{"compound": "a-InGaZnO₄ cooled at a rate of 270 × 10¹² K/s", "system": "O atom (bonded to 2 In and 1 Ga at 1.92 to 2.12 Å), sample 7, generated by quenching, no defect introduced", "method": "r2SCAN meta-GGA", "remark": "such values missed their lab check; a learned potential made the glass", "oxygen-17 quadrupolar coupling C_Q [MHz]": -3.74, "quadrupole asymmetry parameter η": 0.60}